Simulation summary

a free-standing (001) film of 5 cation layers cut from β (C2/m) Ga2O3, indexed on a 12.2 × 3.0 × 5.8 Å cell, bare by one-shot HSE06 on r²SCAN+rVV10 orbitals and geometries (remark: this method missed its lab check; the k-mesh can miss a band edge) -> ionization energy from the bulk VBM at the surface with the higher vacuum level 10.52 eV